4H-carborundum, W<sub>C</sub> defect, Wyckoff 2b site, 4-fold coordinated by Si, mean neighbour distance 1.88 Å by r²SCAN with HSE06 band edges => zero-phonon line energy E<sub>ZPL</sub> for capture of an electron by the defect with charge +2 1.83 eV, reorganisation energy λ for electron capture by a centre of charge +2 0.78 eV, average phonon energy for electron capture in charge state +2 36 meV, Huang–Rhys factor (lower bound) for electron capture in the +2 charge state 21.3, classical barrier for nonradiative electron capture in the +2 charge state 0.36 eV, full width at half maximum of the emission band at 300 K for electron capture at charge +2 0.51 eV
α-trisilicon tetranitride, Zn<sub>Si</sub> defect, 6c site, 4-fold coordinated by nitrogen, average site–N distance 1.73 Å by HSE06 => zero-phonon line energy E<sub>ZPL</sub> for capture of an electron by the defect with charge -1 4.58 eV, reorganisation energy λ for electron capture by a centre of charge -1 0.84 eV, average phonon energy for electron capture in charge state -1 94 meV, Huang–Rhys factor (lower bound) for electron capture in the -1 charge state 9.0, classical barrier for nonradiative electron capture in the -1 charge state 4.17 eV, E<sub>em</sub> (radiative e⁻ capture, initial charge -1) 3.74 eV
indium aluminum nitride (InAl<sub>7</sub>N<sub>8</sub>) (Cm, monoclinic), Ru<sub>Al</sub> defect, chemically ordered alloy, 4b site, 4 N neighbors, mean bond length 1.90 Å by HSE06 => zero-phonon line energy E<sub>ZPL</sub> for capture of a hole by the defect with charge 0 2.45 eV, Franck–Condon shift for hole capture at charge 0 0.71 eV, average phonon energy ⟨ħω⟩ for hole trapping at a defect of charge 0 78 meV, lower limit of the Huang-Rhys parameter for hole capture at q = 0 9.1, classical energy barrier for hole capture by multiphonon emission at charge 0 1.08 eV, emission peak energy for radiative hole capture in charge state 0 1.74 eV
magnesium monoxide, Er<sub>Mg</sub> defect by r²SCAN with HSE06 band edges + a polaron self-interaction correction (remark: this method missed its lab check on levels) => zero-phonon line energy E<sub>ZPL</sub> for capture of a hole by the defect with charge 0 6.29 eV, Franck–Condon shift for hole capture at charge 0 1.30 eV, average phonon energy ⟨ħω⟩ for hole trapping at a defect of charge 0 72 meV, lower limit of the Huang-Rhys parameter for hole capture at q = 0 18.1, classical energy barrier for hole capture by multiphonon emission at charge 0 4.76 eV, free-to-bound emission linewidth at 300 K (hole capture in charge state 0) 0.77 eV
hafnium zirconate (P-1, triclinic), W<sub>Hf</sub> defect, ordered phase of the alloy by HSE06 => zero-phonon line energy E<sub>ZPL</sub> for capture of a hole by the defect with charge +1 2.90 eV, Franck–Condon shift for hole capture at charge +1 0.86 eV, average phonon energy ⟨ħω⟩ for hole trapping at a defect of charge +1 80 meV, lower limit of the Huang-Rhys parameter for hole capture at q = +1 10.8, classical energy barrier for hole capture by multiphonon emission at charge +1 1.21 eV, emission peak energy for radiative hole capture in charge state +1 2.04 eV
monoclinic ZrO2 (P21/c), Sb on Zr's site by r²SCAN with HSE06 band edges (remark: this method missed its lab check on levels) => zero-phonon line energy E<sub>ZPL</sub> for capture of a hole by the defect with charge -1 2.92 eV, Franck–Condon shift for hole capture at charge -1 0.94 eV, average phonon energy ⟨ħω⟩ for hole trapping at a defect of charge -1 65 meV, lower limit of the Huang-Rhys parameter for hole capture at q = -1 14.5, classical energy barrier for hole capture by multiphonon emission at charge -1 1.06 eV, free-to-bound emission linewidth at 300 K (hole capture in charge state -1) 0.63 eV
h-boron nitride, Au<sub>B</sub> defect by HSE06 => zero-phonon line energy E<sub>ZPL</sub> for capture of a hole by the defect with charge -1 2.94 eV, Franck–Condon shift for hole capture at charge -1 0.37 eV, average phonon energy ⟨ħω⟩ for hole trapping at a defect of charge -1 126 meV, lower limit of the Huang-Rhys parameter for hole capture at q = -1 3.0, classical energy barrier for hole capture by multiphonon emission at charge -1 4.44 eV, emission peak energy for radiative hole capture in charge state -1 2.57 eV
zincblende GeSi, Au<sub>i</sub> defect by DD-RSH-CAM (remark: a lower state may be missing; a less sure level; this method missed its lab check on levels) => zero-phonon line energy E<sub>ZPL</sub> for capture of a hole by the defect with charge 0 0.68 eV
2H-tungsten(IV) selenide, N<sub>i</sub> defect by r²SCAN+rVV10 with HSE06 band edges (remark: a lower state may be missing) => zero-phonon line energy E<sub>ZPL</sub> for capture of an electron by the defect with charge 0 0.83 eV, reorganisation energy λ for electron capture by a centre of charge 0 0.10 eV, average phonon energy for electron capture in charge state 0 26 meV, Huang–Rhys factor (lower bound) for electron capture in the 0 charge state 3.7, classical barrier for nonradiative electron capture in the 0 charge state 1.40 eV, full width at half maximum of the emission band at 300 K for electron capture at charge 0 0.17 eV
ferroelectric lithium metaniobate (R3c, rhombohedral), Al<sub>i</sub> defect by HSE06 (remark: a lower state may be missing; the guest may have taken a host atom's site; this method missed its lab check on levels) => zero-phonon line energy E<sub>ZPL</sub> for capture of a hole by the defect with charge +2 4.41 eV, Franck–Condon shift for hole capture at charge +2 0.71 eV, average phonon energy ⟨ħω⟩ for hole trapping at a defect of charge +2 89 meV, lower limit of the Huang-Rhys parameter for hole capture at q = +2 8.0, classical energy barrier for hole capture by multiphonon emission at charge +2 4.84 eV, emission peak energy for radiative hole capture in charge state +2 3.70 eV
gallium monoarsenide, Pt<sub>Ga</sub> defect by r²SCAN with HSE06 band edges => zero-phonon line energy E<sub>ZPL</sub> for capture of a hole by the defect with charge -1 0.76 eV
GeSi<sub>3</sub> (P-4m2, tetragonal), Ta<sub>Ge</sub> defect, ordered phase of the alloy by DD-RSH-CAM (remark: this method missed its lab check on levels) => zero-phonon line energy E<sub>ZPL</sub> for capture of an electron by the defect with charge +1 0.60 eV, reorganisation energy λ for electron capture by a centre of charge +1 0.29 eV, average phonon energy for electron capture in charge state +1 15 meV, classical barrier for nonradiative electron capture in the +1 charge state 0.09 eV, E<sub>em</sub> (radiative e⁻ capture, initial charge +1) 0.31 eV, full width at half maximum of the emission band at 300 K for electron capture at charge +1 0.29 eV
wurtzite cadmium(II) selenide, Mo<sub>i</sub> defect by HSE06 (remark: a lower state may be missing; this method missed its lab check on levels) => zero-phonon line energy E<sub>ZPL</sub> for capture of a hole by the defect with charge +2 0.82 eV, Franck–Condon shift for hole capture at charge +2 0.82 eV, average phonon energy ⟨ħω⟩ for hole trapping at a defect of charge +2 14 meV, lower limit of the Huang-Rhys parameter for hole capture at q = +2 57.9, classical energy barrier for hole capture by multiphonon emission at charge +2 0.00 eV
tetragonal germanium(IV) oxide, N<sub>O</sub> defect by HSE06 (remark: not checked against measurements) => zero-phonon line energy E<sub>ZPL</sub> for capture of a hole by the defect with charge -1 2.22 eV, Franck–Condon shift for hole capture at charge -1 1.20 eV, average phonon energy ⟨ħω⟩ for hole trapping at a defect of charge -1 69 meV, lower limit of the Huang-Rhys parameter for hole capture at q = -1 17.4, classical energy barrier for hole capture by multiphonon emission at charge -1 0.22 eV, emission peak energy for radiative hole capture in charge state -1 1.02 eV
scandium aluminum nitride (ScAl<sub>7</sub>N<sub>8</sub>) (Cm, monoclinic), Si<sub>Al</sub> defect, chemically ordered alloy, 4b site, 4 N neighbors, mean bond length 1.89 Å by DD-RSH-CAM (remark: a lower state may be missing; a charge may not be stable; this method missed its lab check on levels) => zero-phonon line energy E<sub>ZPL</sub> for capture of a hole by the defect with charge 0 5.75 eV, Franck–Condon shift for hole capture at charge 0 1.27 eV, average phonon energy ⟨ħω⟩ for hole trapping at a defect of charge 0 77 meV, lower limit of the Huang-Rhys parameter for hole capture at q = 0 16.4, classical energy barrier for hole capture by multiphonon emission at charge 0 3.96 eV, emission peak energy for radiative hole capture in charge state 0 4.48 eV
Pb2ZrTiO6 (R3m), Ru on Ti's site by HSE06 => zero-phonon line energy E<sub>ZPL</sub> for capture of a hole by the defect with charge -1 2.09 eV, Franck–Condon shift for hole capture at charge -1 0.76 eV, average phonon energy ⟨ħω⟩ for hole trapping at a defect of charge -1 74 meV, classical energy barrier for hole capture by multiphonon emission at charge -1 0.59 eV, emission peak energy for radiative hole capture in charge state -1 1.34 eV, free-to-bound emission linewidth at 300 K (hole capture in charge state -1) 0.59 eV